Computed values

C10H7N3 (P-1) by TASK (remark: doubtful) → me* 8.54 m0